DFT results

DFT (PBE) predicts that MoBeB2 in R-3m has a ΔH_f of -0.1 eV/atom. r²SCAN+rVV10 gives MgC2O4 (anhydrous magnesium oxalate) in #14 a ΔH_f of -1.8 eV/atom. In the lab, MgC2O4 (phase not stated) shows a formation enthalpy of -1269 kJ/mol (298 K). DFT (r2SCAN) gives MnMg2LiH6 in #164 a ΔH_f of -0.3 eV/atom. r²SCAN+U predicts that CrPdNaF6 in #102 has a ΔH_f of -2.5 eV/atom. DFT (r2SCAN) predicts that SnPdRhMn in #216 has a ΔH_f of -0.5 eV/atom. DFT (r2SCAN) gives Pb6NdLi in #99 a ΔH_f of -0.3 eV/atom. HSEsol gives ZnBaOTe in #63 a ΔH_f of -1.7 eV/atom. DFT (r2SCAN) predicts that MnNiSbO6 in #102 has a ΔH_f of -1.5 eV/atom. DFT (r2SCAN) gives SnRh2CdSe4 in #10 (NSP calculation) a ΔH_f of -0.3 eV/atom. DFT (r2SCAN) gives K2SbAs3Te2 in #2 a ΔH_f of -0.5 eV/atom. DFT (PBE) gives bcc molybdenum a ΔH_f of 0.0 eV/atom. r²SCAN+U gives FeLiAs2O7 in #5 a ΔH_f of -1.7 eV/atom.